Computed values

Task: estimate the PBE0-1/3 result for Fr2AgBiBr2Cl4 (space group I4/mmm) (remark: doubtful: it includes the strain energy of another functional's geometry).
Answer: ΔH$_{mix}$ relative to Fr$_2$AgBiCl$_6$ (Fm$\bar{3}$m) and Fr$_2$AgBiBr$_6$ (Fm$\bar{3}$m) 3.935 meV atom⁻¹

Q: What does GAM give for Fr$_2$AgBiBr$_5$Cl (space group I4mm) (remark: doubtful: it includes the strain energy of another functional's geometry)?
A: The ΔH$_{mix}$ relative to Fr$_2$AgBiCl$_6$ (Fm$\bar{3}$m) and Fr$_2$AgBiBr$_6$ (Fm$\bar{3}$m) is 2.785 meV atom⁻¹.